DFT results

Within GFN1-xTB (tight binding), Si2GeC (#115) (remark: doubtful: the cell and its end members may not have kept one structure) is found to have a formation energy referenced to the F-43m phases of SiGe and SiC of 196.3 meV atom⁻¹.
Si4GeC3 (#215) was studied in PET-OMat-S (machine-learned potential), where its formation energy referenced to the F-43m phases of SiGe and SiC equals 379.3 meV atom⁻¹.
Within MACE-MPA-0 (machine-learned potential), Si4Ge3C (#215) is found to have a formation energy referenced to the F-43m phases of SiGe and SiC of 259.0 meV atom⁻¹.